Simulation summary

Crystal & System & Theory & Result \\
\hline
Li/Zr co-doped rocksalt GaN with 12.5% Li and 25% Zr on the cation sites & fully relaxed Ga$_{30}$Zr$_{12}$Li$_6$N$_{48}$ supercell, one special quasi-random structure & r²SCAN+rVV10 & effective coordination number of Ga 4.6; d$_{mean}$(Ga), bond length 2.042 angstrom; effective coordination number of Li 5.1; d$_{mean}$(Li), bond length 2.237 angstrom; effective coordination number of Zr 5.8; d$_{mean}$(Zr), bond length 2.200 angstrom \\
Ga-substituted Pbca ZrO$_2$ (antipolar orthorhombic), Ga/(all cations) = 12.5%, compensating O vacancy site fraction = 3.12% & -2% biaxial strain relative to the polar phase's (111) plane, lowest-energy orientation for this phase, one Zr$_{28}$Ga$_4$O$_{62}$ SQS cell & r²SCAN+rVV10 & effective coordination number of Ga 5.3; d$_{mean}$(Ga), bond length 1.986 angstrom; effective coordination number of Zr 6.6; d$_{mean}$(Zr), bond length 2.129 angstrom; effective coordination number of O 3.3; d$_{mean}$(O), bond length 2.109 angstrom \\